Calculated properties

Zr5GaSn3(10-11) surface (space group P63/mcm), a half-occupied layer of Zr2Ga termination above Sn; r2SCAN meta-GGA; surface energy per unit area 1.74 J/m²
Ca0.5La0.5VO3 (space group Pnma), disordered solid solution; HSE06 hybrid DFT; calculated VBM–CBM gap 1.62 eV
hexagonal boron nitride, beryllium–magnesium defect pair (Be_B–Mg_B); PBE0 (remark: Be_B–Mg_B(0) has rearranged away from the named sites); binding energy E_b (Be_B⁻ + Mg_B⁺ -> (Be_B–Mg_B)⁰, positive = bound) 1.42 eV
podlesnoite (BaCa2(CO3)2F2), sulfur replacing fluorine (S_F); r2SCAN with HSE06 band edges; ZPL of the conduction-band-to-defect transition (initial charge state 0) 3.70 eV; Franck-Condon shift d_FC for capture of an electron by a center of charge 0 1.16 eV; average phonon energy for electron capture in charge state 0 55 meV; lower bound on the Huang–Rhys factor S for electron capture in charge state 0 20.9; classical activation energy for non-radiative electron capture by a centre of charge 0 1.39 eV; free-to-bound emission peak (radiative electron capture, initial q = 0) 2.54 eV